First-principles data

## Co(0001) with 1.2×10¹⁴ Cl/cm² on its terrace, etch step *CoCl + *Cl → CoCl2(g) (the Co is an adatom, and takes Cl from the terrace), 0.84 nm² cell
r²SCAN+rVV10 results
remark: not checked against measurements; a higher saddle may lie on the way
ΔE‡: 0.32 eV
reverse activation barrier relative to the adsorbed products: 0.21 eV

## an extra Sb atom in organosilicate glass (SiCOH) with one methyl group to each Si, charge -1, Fermi level at mid-gap, mean over cells' lowest sites
PBEsol on r²SCAN geometries results
remark: not checked against measurements; the glass is a bond-switching model
heat of solution relative to bulk Sb: 3.56 eV
solution energy relative to a free Sb atom: 0.46 eV

## H interstitial in amorphous In-Ga-Zn-O (In:Ga:Zn = 2:1:2), 161-atom sample no. 2
DD-PBE0 results
remark: a learned potential made the glass; not checked against measurements
conduction band minimum minus the (+1/-1) transition level from the lowest formation energy over sites in each charge state (only the hydride included for -1): -0.68 eV
(+1/-1) charge transition level below the conduction band minimum, between the most stable site of each charge state: -0.48 eV

## YGe3 (Cmcm), r2SCAN structure, axes c < a < b
r²SCAN + spin-orbit coupling results
G/A (ballistic) across (001): 0.561 ×10¹⁵ S/m²
G/A (ballistic) across (100): 0.543 ×10¹⁵ S/m²
G/A (ballistic) across (010): 0.225 ×10¹⁵ S/m²
G/A (ballistic) across (110): 0.537 ×10¹⁵ S/m²
G/A (ballistic) across (101): 0.522 ×10¹⁵ S/m²
G/A (ballistic) across (011): 0.554 ×10¹⁵ S/m²

## Si (Fd-3m), substitutional Al on the Si site at the (111) extrinsic stacking fault, charge -1
PBEsol on rescaled r²SCAN geometries (VASP) results
remark: not checked against measurements
segregation energy at the site closest to the fault plane (negative = bound): -0.025 eV
ΔE_seg (most favorable site near the fault, negative = segregation favored): -0.027 eV

## TaSi2 (P6_222), copper diffusing by the vacancy mechanism, on Si's site, paired with a vacancy of Si, rich limits set by the pure elements or spontaneous vacancies, ignoring other compounds
r2SCAN results
remark: this method missed its lab check; diffusion in real samples may be far faster
activation energy of diffusion with equilibrium vacancies, Ta-rich: 2.47 eV
activation energy of diffusion with equilibrium vacancies, Si-rich: 3.16 eV

## RhAl (Pm-3m), F_Al
r2SCAN results
defect relaxation volume (216-site supercell): -1.6 Å³
distance from the point-defect atom to the closest rhodium atom: 2.64 Å
Bader charge on the F point-defect atom: -0.74 e

## (101) surface of α-cristobalite SiO2 with 4.9 Q³ silanols/nm², band of the Mo-O stretch of O bonded to Mo and Si (mixed with the Si-O stretch of O bonded to Mo and Si; one mode per cell) at the reacting site after the step O-MoCl4* + NH3 → O-MoCl3(NH2)* + HCl (earlier: MoCl5 binds at O-H and loses Cl as HCl), 1.6 nm² cell
PBEsol results
remark: the product may have lower forms
avg. bond length (stretching bonds): 1.801 Å

## atomic C on Ir(111)
r²SCAN+rVV10//rev-vdW-DF2 results
remark: the same calculation in rev-vdW-DF2 missed its lab check
ΔE_f [CH4(g)/H2(g) reference]: 1.40 eV

## polar orthorhombic Pca2₁ Hf0.5Zr0.5O2 with Al on an Hf site paired with a vacant O site at the 180° domain wall on (100), with the tetragonal pattern reversed and the polar layers in register, cations ordered in planes that alternate along c, charge +1, defect at (0, 0, 0) and (-0.25, -0.25, 0.25) of the non-polar parent's cell, 3-fold O site, one defect per 51 Å² of wall, wall moving with oxygen crossing the cation plane
r²SCAN on r²SCAN+rVV10 geometries results
remark: not checked against measurements; the wall slides freely from some places; a well on the path isn't counted; uncorrected for its images' field, which can attract the wall
overall DW propagation barrier across the defect site (easier direction): 0.926 eV
overall DW propagation barrier across the defect site (harder direction): 1.085 eV

## gas-phase reaction HfI4 + HOSiH2OSiH2OH → Hf(OSiH2OSiH2OH)I3 + HI, second reactant: a molecular model of a pair of neighbouring silanols; surface modeled: silica
ωB97M-V//ωB97X-D3(BJ) results
remark: not checked against measurements; the new group bends back onto the metal, which a surface may not allow
enthalpy of reaction at 298 K: -77.2 kJ mol⁻¹
Gibbs free energy of reaction at 100 °C and 1 bar: -63.7 kJ mol⁻¹
Gibbs free energy of reaction at 200 °C and 1 bar: -60.5 kJ mol⁻¹
Gibbs free energy of reaction at 300 °C and 1 bar: -57.5 kJ mol⁻¹
Gibbs free energy of reaction at 400 °C and 1 bar: -54.7 kJ mol⁻¹

## amorphous Si3N4 with 4.3 NH2 and 4.3 NH per nm², HfCl4 adsorbed on a full inhibitor layer of acetic acid (bound by AcOH + NH2* → C2H3O2* + NH3; 4.3 per nm²), 1.16 nm² cell
HSE06-D3(BJ)//r²SCAN+rVV10 results
remark: not checked against measurements; one patch of a glass that a learned potential made; the slab has a lower form
adsorption energy of the intact molecule, negative when bound: -1.82 eV